Relaxed structures from a DFT study of a Ga vacancy near the interface of Al2O3 on In0.5Ga0.5As(110)

They can include metastable forms and reference structures, such as a clean host or a free molecule. Learned potentials proposed many of the starting structures, and made any amorphous part.

A periodic cell (Al60As54Ga29H4In24O90, charge +1), relaxed in r2SCAN:
261
Lattice="11.849 0 0 0 12.4576 0 0.4713 -0.3127 30.4117" pbc="T T T"
As 1.602 4.127 0.141
As 1.577 8.239 0.181
As 7.328 8.281 0.161
As 1.583 12.43 0.323
As 7.796 4.173 0.431
Ga 3.039 6.195 0.478
Ga 9.043 1.926 0.624
Ga 8.872 6.483 0.651
Ga 8.903 10.056 0.707
Ga 2.681 10.296 0.839
As 7.693 12.304 0.784
Ga 2.697 2.091 0.87
H 8.494 12.32 2.071
In 0.168 4.133 2.35
In 0.227 8.224 2.431
In 6.015 8.209 2.445
In 6.063 4.167 2.469
In 0.114 12.351 2.505
As 10.44 2.029 2.617
As 4.402 2.116 2.619
As 4.383 6.166 2.57
As 10.39 6.207 2.563
As 4.356 10.248 2.626
As 10.39 10.239 2.643
In 5.788 12.394 2.665
Ga 8.933 2.001 4.603
As 1.639 4.106 4.573
As 7.597 4.088 4.603
Ga 3.072 6.141 4.647
Ga 8.968 6.169 4.623
As 1.687 8.204 4.617
As 7.565 8.223 4.588
Ga 8.924 10.297 4.645
As 1.675 12.379 4.639
Ga 3.006 2.038 4.69
Ga 3.016 10.29 4.711
As 7.536 12.384 4.651
In 11.879 8.217 6.643
As 10.316 1.983 6.65
In 5.998 4.064 6.695
In 11.894 4.078 6.656
As 4.391 6.129 6.73
As 10.287 6.144 6.718
In 5.984 8.208 6.692
As 10.29 10.299 6.704
In 11.907 12.363 6.703
As 4.373 2 6.759
As 4.39 10.291 6.764
In 5.974 12.38 6.758
Ga 8.962 1.973 8.704
Ga 2.971 6.139 8.75
As 1.61 8.208 8.736
Ga 2.983 1.984 8.818
As 7.573 4.043 8.803
As 1.609 4.051 8.782
Ga 8.918 6.13 8.789
As 7.553 8.209 8.806
Ga 2.982 10.274 8.8
Ga 8.93 10.283 8.766
As 1.622 12.363 8.821
As 7.572 12.358 8.833
As 10.351 1.951 10.787
In 5.894 4.081 10.842
As 4.317 6.149 10.821
In 11.914 8.201 10.844
As 10.293 10.268 10.831
As 4.345 1.96 10.894
In 11.916 4.078 10.912
As 10.296 6.126 10.87
In 5.956 8.204 10.903
As 4.292 10.249 10.907
In 5.89 12.303 10.868
In 11.947 12.295 10.964
As 8.122 1.958 11.854
Ga 3.017 6.081 12.915
Ga 8.948 6.087 12.94
As 1.677 8.183 12.916
Ga 8.937 10.288 12.885
Ga 3.017 1.915 12.983
As 1.646 3.976 13.011
As 7.459 4.086 12.994
As 7.579 8.179 12.985
Ga 2.998 10.303 13.033
As 7.458 12.301 13.011
As 1.551 -0.076 13.15
In 11.763 8.211 14.832
As 10.353 10.444 14.846
As 10.364 5.922 14.953
As 4.362 6.077 14.983
As 4.395 1.927 15.14
In 11.91 3.72 15.132
In 5.987 8.136 15.083
As 4.46 10.268 15.066
In 11.6 0.44 15.17
In 5.98 3.978 15.232
In 6.142 -0.065 15.366
Ga 2.539 6.31 16.647
Ga 2.703 9.945 16.779
As 8.051 3.693 16.914
Ga 8.999 10.188 16.87
Ga 9.017 5.946 17.031
As 1.62 12.233 16.993
Ga 2.829 1.93 17.055
As 1.051 8.169 17.092
As 7.616 8.021 17.169
As 1.488 4.123 17.325
As 7.922 -0.065 17.357
Ga 9.852 1.59 17.412
O 3.539 6.651 18.244
H 3.471 9.491 18.197
H 7.386 3.585 18.281
O 10.398 10.008 18.268
O 10.879 2.823 18.491
O 10.003 5.533 18.845
O 3.463 1.469 18.915
O 10.539 0.507 19.032
O 5.037 4.12 19.094
Al 11.398 4.467 19.129
Al 11.066 11.351 19.193
Al 2.17 0.153 19.324
Al 3.871 5.373 19.385
Al 3.887 8.002 19.358
O 5.295 9.107 19.549
Al 7.102 8.486 19.615
Al 9.801 9.134 19.716
O 8.115 9.917 19.665
O 8.827 7.694 19.847
O 0.848 11.2 19.792
Al 11.234 1.852 20.016
Al 4.072 2.746 19.98
O 6.335 11.638 20.029
O 2.846 4.16 20.21
Al 9.042 6.06 20.241
O 3.287 11.279 20.204
O 1.166 1.387 20.288
O 2.324 8.376 20.3
O 5.979 2.35 20.414
Al 6.289 4.07 20.361
O 0.722 5.704 20.384
O 4.607 6.652 20.385
Al 4.956 10.651 20.358
O 7.393 5.429 20.488
Al 1.967 10.111 20.546
O 11.335 8.572 20.655
O 10.132 10.783 20.747
Al 6.367 0.727 20.771
O 10.977 3.621 20.758
Al 8.168 11.238 20.758
Al 0.832 7.412 20.863
O 8.104 0.572 21.098
O 6.782 7.991 21.388
Al 1.715 4.651 21.481
Al 5.941 6.404 21.547
O 10.715 1.205 21.694
O 3.599 2.194 21.665
Al 1.915 1.821 21.816
O 5.449 4.59 21.851
O 9.866 5.963 21.862
Al 11.244 9.983 21.963
O 5.278 0.433 22.069
O 5.043 10.215 22.11
Al 9.057 1.442 22.244
O 1.255 9.984 22.158
Al 10.243 4.237 22.254
O 7.811 10.53 22.385
O 1.187 3.242 22.518
O 8.782 3.174 22.613
Al 6.524 9.282 22.553
O 2.671 5.484 22.698
O 0.611 7.095 22.682
O 1.467 0.531 22.969
Al 4.861 1.998 22.997
Al 10.673 7.184 22.993
Al 11.519 0.447 23.072
O 5.21 6.661 23.123
O 10.468 8.913 23.162
Al 4.799 11.631 23.246
Al 4.373 5.077 23.32
O 11.086 11.268 23.292
O 8.984 0.468 23.719
O 11.172 4.421 23.727
Al 2.008 9.694 23.729
O 2.927 8.212 23.831
O 6.489 1.991 23.883
Al 2.002 6.654 23.902
O 4.321 3.457 24.027
Al 7.997 11.419 23.953
Al 7.626 3.332 24.116
O 3.258 10.917 24.144
O 4.128 0.762 24.152
O 6.188 8.767 24.181
O 6.297 11.715 24.191
Al 0.508 3.036 24.309
O 11.225 1.595 24.371
Al 4.568 7.691 24.392
Al 2.39 0.608 24.499
O 6.937 4.787 24.641
O 10.167 6.752 24.619
Al 10.751 10.062 24.59
O 3.654 6.058 24.899
O 0.73 9.708 24.913
O 8.896 10.292 24.948
O 2.108 2.284 24.955
Al 9.545 1.314 25.237
Al 6.03 0.685 25.288
O 8.856 2.955 25.348
Al 11.273 5.375 25.269
O 0.949 6.434 25.383
Al 3.737 2.85 25.575
O 12.128 3.878 25.869
Al 6.593 8.548 25.901
O 2.095 -0.16 26.046
O 7.754 0.499 25.963
Al 3.366 11.066 25.981
O 7.562 7.049 26.064
O 4.856 8.22 26.116
Al 9.313 7.073 26.155
O 5.039 1.841 26.337
Al 6.883 5.354 26.276
O 4.973 11.524 26.311
O 10.804 10.359 26.362
Al 3.819 5.656 26.639
O 3.026 4.035 26.74
O 10.236 5.689 26.763
O 2.554 9.752 26.826
Al 0.683 9.985 26.768
Al 9.018 10.138 26.782
O 10.125 1.459 26.885
O 7.17 9.863 26.923
O 5.411 5.481 27.079
Al 1.216 6.862 27.135
Al 9.02 3.093 27.155
Al 1.357 3.711 27.271
O 9.484 8.41 27.287
O 2.934 7.007 27.426
O 7.767 4.353 27.47
Al 3.775 8.606 27.508
O 12.178 8.316 27.581
Al 7.952 0.381 27.731
Al 5.794 10.777 27.698
Al 1.788 0.355 27.822
O 0.976 2.008 27.82
O 0.775 5.32 27.953
O 0.522 11.496 27.959
O 9.109 11.506 27.977
Al 4.982 1.252 28.091
O 6.313 -0.078 28.305
O 3.419 0.579 28.273
Al 11.118 1.896 28.255
O 8.065 2.036 28.265
O 10.434 3.547 28.324
Al 10.889 5.25 28.357
O 4.771 9.621 28.476
Al 10.696 8.287 28.628
Al 6.966 3.369 28.833
Al 10.75 11.516 28.795
O 5.444 2.627 29.011
O 10.521 6.64 29.36
O 10.707 0.746 29.51
O 10.593 9.846 29.499
H 4.581 5.891 29.744

A periodic cell (Al60As54Ga29H4In24O90, charge -1, net moment 2 μB), relaxed in r2SCAN:
261
Lattice="11.849 0 0 0 12.4576 0 0.4713 -0.3127 30.4117" pbc="T T T"
As 1.618 4.108 0.127
As 1.582 8.221 0.177
As 7.331 8.264 0.154
As 1.59 12.411 0.306
As 7.795 4.156 0.417
Ga 3.051 6.182 0.474
Ga 9.042 1.907 0.637
Ga 8.872 6.464 0.651
Ga 8.905 10.034 0.712
Ga 2.715 2.068 0.848
Ga 2.696 10.28 0.814
As 7.692 12.286 0.778
H 8.494 12.301 2.063
In 0.175 4.124 2.342
In 0.227 8.219 2.431
In 6.02 8.205 2.442
In 6.068 4.163 2.467
In 0.115 12.35 2.489
As 10.44 2.027 2.625
As 4.405 2.113 2.605
As 4.385 6.162 2.566
As 10.393 6.199 2.552
As 4.364 10.249 2.596
As 10.392 10.236 2.64
In 5.799 12.396 2.674
Ga 8.944 2.018 4.644
As 1.633 4.116 4.567
As 7.598 4.101 4.597
Ga 3.066 6.151 4.649
Ga 8.977 6.177 4.623
As 1.683 8.217 4.61
As 7.569 8.232 4.576
As 1.67 12.393 4.613
Ga 3.004 2.051 4.682
Ga 3.013 10.304 4.678
Ga 8.932 10.306 4.655
As 7.545 12.397 4.652
In 11.901 -0.048 6.688
As 4.369 2.03 6.743
As 10.291 2.014 6.712
In 5.998 4.09 6.7
In 11.896 4.085 6.674
As 4.377 6.148 6.728
As 10.296 6.164 6.703
In 5.974 8.227 6.681
In 11.885 8.242 6.658
As 4.391 10.323 6.709
As 10.294 10.33 6.705
In 5.976 -0.044 6.763
As 1.626 8.248 8.738
Ga 2.979 10.329 8.744
As 1.613 -0.046 8.788
As 7.573 -0.034 8.814
Ga 2.983 2.031 8.82
As 1.586 4.081 8.807
As 7.573 4.079 8.782
Ga 2.97 6.148 8.778
Ga 8.921 6.162 8.784
As 7.559 8.244 8.767
Ga 8.913 10.334 8.775
Ga 9 2.023 8.859
In 11.798 0.059 10.84
As 4.337 6.16 10.831
As 10.313 6.16 10.828
In 5.927 8.241 10.837
In 11.881 8.264 10.824
As 4.361 10.35 10.771
As 10.282 10.345 10.818
In 5.966 -0.03 10.902
As 4.353 2.041 10.894
In 11.79 3.963 10.904
In 5.991 4.101 10.892
As 10.057 2.003 11.061
Ga 8.819 10.339 12.82
Ga 3.009 10.384 12.827
As 1.591 -0.018 12.915
Ga 2.951 6.16 12.881
Ga 8.898 6.165 12.859
As 7.505 8.226 12.926
As 1.656 8.289 12.874
As 7.562 -0.013 12.96
Ga 3.007 2.036 13.001
As 1.585 4.081 12.994
As 7.555 4.128 12.965
As 10.21 10.333 14.821
As 4.527 10.498 14.772
In 11.674 0.053 14.878
As 10.358 6.198 14.882
In 11.875 8.355 14.933
As 4.238 6.181 14.974
In 5.835 8.258 14.975
As 4.412 2.081 15.113
In 11.84 4.003 15.119
In 5.98 4.181 15.066
As 10.084 2.091 15.154
In 6.232 0.106 15.28
Ga 8.681 6.137 16.621
Ga 3.02 10.359 16.679
As 1.595 -0.067 16.849
Ga 2.569 6.432 16.801
Ga 8.857 10.214 16.864
Ga 2.777 2.058 16.991
As 7.613 4.045 17.15
As 7.413 8.164 17.106
As 1.395 8.529 17.091
As 1.365 4.226 17.383
As 7.742 -0.094 17.457
Ga 9.723 1.42 17.45
H 3.973 10.479 17.947
H 6.596 4.794 18.008
O 10.309 9.761 18.206
O 3.516 6.6 18.421
O 10.684 0.212 18.78
O 3.434 1.43 18.818
O 10.593 2.623 18.975
Al 11.125 11.049 19.041
O 9.943 5.345 19.09
Al 2.234 0.086 19.193
Al 11.248 4.244 19.151
O 4.635 4.184 19.277
Al 3.915 7.815 19.611
Al 7.042 8.399 19.62
O 5.211 9.015 19.569
O 0.908 11.068 19.622
Al 3.269 5.319 19.689
Al 9.747 8.982 19.714
O 8.08 9.809 19.716
O 8.719 7.574 19.819
Al 11.327 1.367 19.932
Al 3.938 2.66 19.978
O 6.337 11.584 20.062
O 5.958 2.328 20.192
O 1.214 1.162 20.301
Al 6.061 4.069 20.308
Al 8.916 5.961 20.313
Al 4.936 10.615 20.307
O 3.308 11.355 20.26
O 2.512 3.754 20.367
O 1.583 5.976 20.393
O 2.438 8.517 20.367
O 7.223 5.39 20.57
Al 2.015 10.19 20.589
Al 6.412 0.748 20.661
O 4.407 6.495 20.667
O 11.337 8.47 20.66
O 10.165 10.692 20.662
Al 8.127 11.193 20.717
Al 0.996 7.502 20.948
O 8.167 0.547 21.001
O 11.534 4.154 20.981
O 6.678 7.92 21.408
O 10.775 1.156 21.64
Al 1.433 4.515 21.56
Al 5.888 6.288 21.64
O 3.666 2.013 21.68
Al 1.964 1.751 21.805
O 5.365 4.388 21.944
Al 11.213 9.93 21.933
O 9.739 5.969 21.966
O 5.509 0.487 22.107
O 1.222 9.959 22.15
O 5.046 10.234 22.088
Al 9.103 1.409 22.175
Al 10.337 4.304 22.299
O 7.809 10.49 22.368
Al 6.493 9.254 22.539
O 8.917 3.15 22.556
O 1.184 3.019 22.684
O 0.581 7.041 22.703
O 2.517 5.27 22.838
O 1.519 0.42 22.974
Al 4.933 2.021 22.997
Al 10.646 7.162 23.017
Al 11.583 0.405 23.064
O 5.21 6.491 23.243
O 10.449 8.889 23.158
O 11.058 11.24 23.25
Al 4.876 11.665 23.214
Al 4.247 4.96 23.337
O 8.979 0.458 23.667
Al 2.022 9.655 23.71
O 11.223 4.403 23.792
O 2.909 8.143 23.797
O 6.558 2.031 23.927
Al 1.967 6.569 23.946
Al 8.024 11.39 23.913
O 4.189 0.72 24.118
Al 7.751 3.33 24.078
O 4.327 3.389 24.122
O 3.275 10.877 24.125
O 6.149 8.715 24.161
O 6.338 11.693 24.23
O 11.241 1.505 24.388
Al 0.547 2.937 24.389
Al 4.536 7.602 24.416
Al 2.453 0.514 24.496
O 7.155 4.814 24.6
Al 10.762 10.04 24.572
O 10.204 6.744 24.666
O 3.572 6.022 24.947
O 0.743 9.685 24.893
O 8.911 10.282 24.938
O 2.135 2.158 25.065
Al 6.131 0.729 25.243
Al 9.567 1.25 25.229
O 8.936 2.911 25.335
Al 11.296 5.334 25.32
O 0.939 6.407 25.446
Al 3.742 2.763 25.647
O 12.153 3.819 25.927
Al 6.586 8.507 25.878
O 7.82 0.485 25.957
Al 3.378 10.954 25.962
O 2.123 -0.261 26.051
O 7.573 7.028 26.082
O 4.859 8.15 26.127
Al 6.937 5.309 26.233
Al 9.324 7.035 26.178
O 5.085 1.757 26.346
O 10.817 10.302 26.347
O 4.963 11.381 26.339
Al 3.818 5.586 26.657
O 3.04 3.965 26.806
O 10.227 5.634 26.792
O 2.559 9.652 26.825
Al 0.695 9.932 26.759
Al 9.031 10.089 26.771
O 10.152 1.402 26.889
O 7.189 9.802 26.912
O 5.432 5.372 26.983
Al 9.055 3.04 27.144
Al 1.236 6.82 27.186
Al 1.372 3.655 27.342
O 9.498 8.373 27.307
O 7.788 4.293 27.449
O 2.959 6.935 27.483
Al 3.794 8.537 27.534
O 12.187 8.277 27.602
Al 7.985 0.33 27.728
Al 5.809 10.694 27.708
Al 1.813 0.291 27.813
O 0.991 1.939 27.853
O 0.776 5.281 27.993
O 0.535 11.435 27.955
O 9.131 11.45 27.97
Al 5.019 1.172 28.09
O 6.347 -0.149 28.291
O 3.438 0.551 28.274
Al 11.132 1.834 28.266
O 8.093 1.985 28.262
O 10.453 3.49 28.339
Al 10.889 5.2 28.381
O 4.801 9.534 28.513
Al 10.707 8.25 28.644
Al 6.989 3.317 28.813
Al 10.769 11.466 28.799
O 5.475 2.557 29.004
O 10.526 6.602 29.373
O 10.716 0.688 29.519
O 10.609 9.807 29.514
H 4.593 5.874 29.735

A periodic cell (Al60As54Ga29H4In24O90, charge -1, net moment 2 μB), relaxed in r2SCAN:
261
Lattice="11.849 0 0 0 12.4576 0 0.4713 -0.3127 30.4117" pbc="T T T"
As 1.614 4.1 0.141
As 1.588 8.21 0.19
As 7.343 8.268 0.163
As 1.589 12.393 0.32
As 7.805 4.158 0.418
Ga 3.055 6.167 0.485
Ga 9.058 1.911 0.627
Ga 8.885 6.467 0.654
Ga 8.919 10.044 0.707
Ga 2.697 10.267 0.838
As 7.703 12.291 0.775
Ga 2.706 2.055 0.857
H 8.501 12.303 2.063
In 0.182 4.112 2.357
In 0.236 8.205 2.444
In 6.081 4.147 2.475
In 6.032 8.191 2.453
In 0.128 12.335 2.51
As 10.447 2.013 2.629
As 4.41 2.099 2.609
As 4.396 6.147 2.577
As 10.401 6.186 2.564
As 4.372 10.233 2.617
As 10.4 10.224 2.645
In 5.805 12.382 2.672
Ga 8.951 1.993 4.644
As 1.64 4.093 4.583
As 7.606 4.077 4.614
Ga 8.985 6.155 4.639
As 1.691 8.192 4.627
As 7.579 8.207 4.592
As 1.678 12.369 4.642
Ga 3.013 2.028 4.691
Ga 3.08 6.128 4.663
Ga 3.023 10.277 4.703
Ga 8.941 10.282 4.659
As 7.553 12.373 4.652
As 10.302 1.981 6.721
In 6.001 4.061 6.716
In 11.899 4.067 6.686
As 4.388 6.12 6.745
As 10.296 6.139 6.733
In 6.002 8.188 6.707
In 11.902 8.208 6.682
As 4.408 10.272 6.733
As 10.304 10.292 6.712
In 11.91 12.368 6.72
As 4.378 1.997 6.753
In 5.973 12.372 6.751
Ga 2.993 1.996 8.83
Ga 8.893 1.975 8.779
As 1.601 4.051 8.807
As 7.556 4.055 8.826
Ga 2.985 6.129 8.799
Ga 8.936 6.125 8.831
As 1.628 8.209 8.771
As 7.565 8.204 8.813
Ga 3.016 10.274 8.783
Ga 8.948 10.273 8.792
As 7.567 12.346 8.813
As 1.656 12.354 8.798
As 10.316 1.89 10.816
As 4.353 6.136 10.847
In 5.919 -0.059 10.859
As 4.338 2.007 10.906
In 5.962 4.072 10.939
As 10.278 6.1 10.914
In 5.949 8.215 10.909
In 11.883 8.183 10.872
As 4.342 10.305 10.854
As 10.286 10.267 10.851
In 11.968 12.294 10.93
In 11.889 4.029 10.953
As 7.531 -0.093 12.928
Ga 2.991 6.12 12.917
As 1.644 8.213 12.927
Ga 2.955 10.34 12.922
Ga 8.886 10.269 12.91
As 9.198 1.735 13.024
Ga 2.972 1.949 12.999
As 1.634 4.037 13.029
As 7.529 4.046 13.025
Ga 8.886 6.099 13.005
As 7.536 8.186 12.999
As 1.51 -0.053 13.135
As 4.456 10.342 14.87
As 10.307 10.454 14.856
In 11.31 0.65 14.967
As 10.379 6.025 14.993
As 4.257 6.096 15.029
In 11.818 8.307 14.955
As 4.354 1.99 15.123
In 11.796 3.719 15.095
In 5.879 8.148 15.067
In 6.098 -0.041 15.226
In 5.952 4.056 15.155
Ga 2.849 10.325 16.71
Ga 2.528 6.439 16.775
Ga 8.874 10.067 16.808
As 1.437 -0.068 16.86
As 7.936 3.644 16.922
Ga 2.709 2.018 17.001
Ga 8.919 5.887 16.978
As 1.272 8.46 17.148
Ga 9.656 1.302 17.242
As 7.505 7.94 17.164
As 7.678 12.195 17.314
As 1.342 4.223 17.352
H 3.786 10.439 17.996
O 10.316 9.792 18.197
H 7.22 3.687 18.269
O 3.519 6.637 18.376
O 10.546 0.243 18.835
O 3.434 1.451 18.809
O 9.898 5.43 18.921
O 10.613 2.712 19.012
Al 11.131 11.112 18.984
Al 11.257 4.309 19.102
Al 2.216 0.121 19.176
O 4.66 4.214 19.235
O 5.227 9.061 19.53
Al 3.293 5.361 19.647
Al 3.925 7.862 19.559
Al 7.058 8.43 19.602
O 0.884 11.104 19.649
Al 9.764 9.049 19.721
O 8.073 9.855 19.675
Al 11.291 1.411 19.898
O 8.764 7.637 19.87
Al 3.942 2.696 19.95
O 6.337 11.634 20.018
O 5.949 2.357 20.202
O 1.191 1.204 20.274
O 2.529 3.806 20.337
Al 6.069 4.101 20.283
Al 8.926 6.006 20.28
O 2.462 8.567 20.348
Al 4.939 10.657 20.281
O 3.309 11.404 20.257
O 1.616 6.034 20.362
O 7.241 5.421 20.496
O 4.424 6.539 20.615
Al 2.024 10.234 20.581
Al 6.406 0.776 20.663
O 11.358 8.51 20.659
O 10.149 10.711 20.66
Al 8.152 11.227 20.695
O 11.52 4.309 20.94
Al 1.02 7.553 20.924
O 8.159 0.582 20.993
O 6.684 7.952 21.384
Al 1.44 4.58 21.518
O 10.771 1.211 21.631
Al 5.887 6.329 21.603
O 3.656 2.061 21.663
Al 1.95 1.799 21.766
O 5.389 4.454 21.913
O 9.729 6.005 21.932
Al 11.228 9.971 21.915
O 5.489 0.506 22.093
O 1.236 9.989 22.144
O 5.054 10.265 22.063
Al 9.101 1.451 22.157
Al 10.337 4.345 22.277
O 7.809 10.525 22.346
O 8.912 3.194 22.539
Al 6.498 9.286 22.513
O 1.153 3.072 22.631
O 0.59 7.068 22.68
O 2.526 5.304 22.816
O 1.517 0.472 22.949
Al 11.581 0.45 23.038
Al 4.922 2.041 22.977
Al 10.653 7.204 22.982
O 10.464 8.93 23.147
O 5.207 6.54 23.207
O 11.07 11.282 23.235
Al 4.871 11.685 23.2
Al 4.259 5.001 23.311
O 8.977 0.497 23.651
Al 2.027 9.685 23.699
O 11.214 4.442 23.771
O 2.911 8.174 23.787
O 6.556 2.06 23.902
Al 1.972 6.6 23.923
Al 8.024 11.425 23.89
O 4.185 0.752 24.107
O 4.337 3.425 24.09
Al 7.744 3.366 24.061
O 6.158 8.751 24.14
O 3.284 10.903 24.108
O 6.337 11.725 24.215
Al 0.539 2.984 24.35
O 11.242 1.546 24.368
Al 4.542 7.639 24.392
Al 2.446 0.565 24.468
O 7.135 4.841 24.596
O 10.203 6.779 24.634
Al 10.77 10.082 24.555
O 3.586 6.052 24.927
O 0.75 9.724 24.884
O 8.918 10.325 24.921
O 2.134 2.212 25.028
Al 6.131 0.764 25.224
Al 9.571 1.288 25.208
O 8.931 2.947 25.319
Al 11.296 5.376 25.294
O 0.945 6.442 25.426
Al 3.746 2.803 25.615
O 7.815 0.525 25.945
O 12.15 3.858 25.896
Al 6.591 8.542 25.856
Al 3.378 10.996 25.94
O 2.127 -0.213 26.024
O 7.577 7.062 26.063
O 4.862 8.187 26.104
Al 6.936 5.344 26.23
Al 9.328 7.074 26.15
O 5.079 1.791 26.328
O 10.821 10.336 26.336
O 4.96 11.419 26.33
Al 3.825 5.623 26.639
Al 0.698 9.963 26.746
O 3.045 4 26.781
O 10.236 5.678 26.77
O 2.563 9.695 26.812
Al 9.034 10.125 26.753
O 10.154 1.438 26.87
O 7.192 9.838 26.893
O 5.436 5.42 26.989
Al 9.053 3.07 27.128
Al 1.24 6.851 27.168
Al 1.373 3.689 27.3
O 9.501 8.406 27.288
O 7.789 4.325 27.444
O 2.963 6.972 27.464
Al 3.799 8.574 27.509
O 12.194 8.308 27.591
Al 7.981 0.361 27.712
Al 5.811 10.726 27.692
Al 1.813 0.332 27.776
O 0.991 1.979 27.827
O 0.541 11.476 27.939
O 0.785 5.307 27.974
O 9.132 11.484 27.958
Al 5.012 1.203 28.073
Al 11.132 1.871 28.248
O 6.345 -0.117 28.279
O 3.429 0.585 28.272
O 8.099 2.014 28.252
O 10.453 3.526 28.319
Al 10.895 5.234 28.358
O 4.808 9.56 28.495
Al 10.707 8.277 28.626
Al 6.994 3.342 28.805
Al 10.772 11.497 28.783
O 5.479 2.585 28.987
O 10.531 6.629 29.36
O 10.721 0.722 29.504
O 10.611 9.834 29.501
H 4.593 5.857 29.744
